DFT (PBEsol) predicts that the strontium lead telluride SrPb3Te4 (Cmmm, no. 65) has a shear modulus (Hill average) of 23.23 GPa, a Young's modulus (Hill average) of 58.88 GPa, a Poisson's ratio (Hill average) of 0.267, a longitudinal speed of sound in a polycrystal of 3.146 km/s and a transverse speed of sound in a polycrystal of 1.773 km/s.
DFT (PBEsol) gives the calcium gold phosphide CaAuP (P63/mmc, no. 194) a shear modulus (Hill average) of 38.22 GPa, a Young's modulus (Hill average) of 98.50 GPa, an elastic constant C11 of 172.9 GPa, an elastic constant C12 of 82.93 GPa, an elastic constant C13 of 40.81 GPa and an elastic constant C33 of 86.65 GPa.
r2SCAN meta-GGA predicts that Sc3MnIn2 (P4/mmm) (remark: doubtful) has a shear modulus (Hill average) of 24.10 GPa, a Young's modulus (Hill average) of 64.81 GPa, an elastic constant C11 of 92.46 GPa, an elastic constant C12 of 47.64 GPa, an elastic constant C13 of 68.32 GPa and an elastic constant C33 of 72.18 GPa.
PET-OMat-S (machine-learned potential) gives the Mo-Pt compound MoPt5 (Cmmm, no. 65) a shear modulus (Hill average) of 83.75 GPa, a Young's modulus (Hill average) of 225.3 GPa, a Poisson's ratio (Hill average) of 0.345, a longitudinal speed of sound in a polycrystal of 4.310 km/s, a transverse speed of sound in a polycrystal of 2.096 km/s and an elastic Debye temperature of 280.9 K.